With r2SCAN ΔSCF on r2SCAN+rVV10 geometries, we obtain for a surface Ru atom (bonded to O and 9 Ru, and to In of the adsorbate; 1.2 Å below the adsorbate-free surface's top heavy atom; one of 3 alike) beside intact adsorbed InMe3 on Ru(0001)-p(2×2)-O (θ = 1/4, hcp sites) (θ = 0.99 nm⁻²) (remark: its lab check passed, but had no case like this; at best metastable, as a reacted form is lower) a core-level Ru 3d5/2 binding energy (from the Fermi level, calibrated to one measured line) of 280.06 eV, a core-level Ru 3d5/2 binding-energy shift (relative to the substrate's own line) of 0.07 eV, an initial-state part of the Ru 3d5/2 shift (relative to the substrate's own line) of 0.13 eV and a final-state (screening) part of the Ru 3d5/2 shift (relative to the substrate's own line) of -0.06 eV.